DFT results

- amorphous mixed oxide of indium, gallium and zinc in the atomic proportions 2:1:3, O atom (bonded to 3 In and 1 Zn; 3.07 Å from the defect) at interstitial H (charge -1; as a hydroxyl; nearest metals In at 2.5 Å, In at 2.5 Å, Zn at 2.9 Å, In at 2.9 Å and Zn at 3.0 Å): HSE06 on r2SCAN geometries (remark: such values missed their lab check; a learned potential made the glass; metals trap two of the electrons, and in HSE06 such forms are almost never as stable as charge +1; includes a lasting rearrangement of the glass) C_Q(¹⁷O) 3.83 MHz
- amorphous mixed oxide of indium, gallium and zinc in the atomic proportions 3:1:1, O atom (neighbours Ga at 1.90 Å (which has 4 O), Zn at 2.01 Å (4 O), In at 2.17 Å (5 O), In at 2.28 Å (6 O)), defect-free quenched configuration #6, spectral broadening 1 eV, measured ZnO peak used as the energy calibration standard: r2SCAN with a full core hole (remark: not checked against measurements; a learned potential made the glass) absolute height of the 1st of 3 peaks in the oxygen K-edge absorption spectrum 1.51 Mb, O K-edge XAS peak cross-section (peak 2 of 3) 0.70 Mb, maximum cross-section of the 3rd of 3 peaks in the O K-edge absorption spectrum 0.42 Mb